At the r²SCAN+SOC level, Cs2RbF3 [I4/mmm] shows a r2SCAN gap with the coupling of 6.02 eV.
According to r2SCAN, Ni4Pd [Immm] has a unscreened plasma energy of free electrons of 6.71 eV, a least unscreened plasma energy over polarisations of 6.53 eV, a plasmonic quality −ε1/ε2 at 633 nm of 0.77, a sunlight absorbed by an opaque piece of 25 %, a daylight through a 10 nm film of 20 % and a width of hyperbolic range of 0.00 eV.
At the r2SCAN level, Pd6Sb2P [P-62m] shows a unscreened plasma energy of free electrons of 4.51 eV, a lowest plasmon of 16.24 eV, a plasmonic quality −ε1/ε2 at 633 nm of 0.17, a sunlight absorbed by an opaque piece of 40 %, a daylight through a 10 nm film of 26 % and a width of hyperbolic range of 0.00 eV.
According to r2SCAN, CaY2SnC [P4/mmm] has a permittivity at 633 nm (ε1) of 8.0 and a permittivity at 633 nm (ε2) of 14.
According to r²SCAN+U, Rb2FeSbF6 [I4/mmm] has an electrons per atom (filled shells, Sb 5p) of 1.7, a band centre from the valence band top (filled shells, Sb 5p) of -3.29 eV, an electrons per atom (filled shells, F 2p) of 5.7 and a band centre from the valence band top (filled shells, F 2p) of -5.23 eV.
According to r²SCAN+rVV10, Rb4IBr2Cl [Imma] has a calculated band gap of 4.52 eV.
According to r2SCAN, Pd2HfGa [P63/mmc] has an absorption of a small sphere in water (400 to 700 nm) of 12 μm²/μm³ and an absorption of a small sphere in water (700 to 1350 nm) of 8.6 μm²/μm³.
According to r2SCAN, MnPd2Pt5 [I4/mmm] has an absorption of a small sphere in water (400 to 700 nm) of 13 μm²/μm³ and an absorption of a small sphere in water (700 to 1350 nm) of 2.8 μm²/μm³.
According to HSE06, TlCaYCl6 [P-31c] has a calculated band gap of 5.32 eV.
According to r²SCAN+rVV10, CsAuAmSe3 [Cmcm] has a volume of 29.7 Å³/atom.
At the r2SCAN level, K6Ti2O7 [P2_1/c] shows a nearest neighbours (Ti–O) of 1.80 Å and a nearest neighbours (K–O) of 2.64 Å.
At the r²SCAN+rVV10 level, BaAg2GeSeS3 [P1] shows a gap slope with pressure of -29.6 meV/GPa, a calculated gap slope with log volume of 1.24 eV, a calculated least direct gap slope with log volume of 1.66 eV and a hydrostatic bulk modulus of 41.8 GPa.
At the r²SCAN+rVV10 level, PaOBr3 [C2/m] shows an electron effective mass of 26.00 m_e.
According to r²SCAN+rVV10, La5Se5S [C2/m] has a mean Bader charge (La) of 1.67 e, a mean Bader charge (Se) of -1.35 e and a mean Bader charge (S) of -1.59 e.
At the r2SCAN level, Li3DyBi2S6 [C2/m] shows a nearest neighbours (Li–S) of 2.71 Å, a nearest neighbours (Dy–S) of 2.75 Å and a nearest neighbours (Bi–S) of 2.80 Å.
At the r²SCAN+rVV10 level, Cr(C3H6O)2(SCN)2 [P-1] shows a largest spin moment within a sphere of 2.91 μB.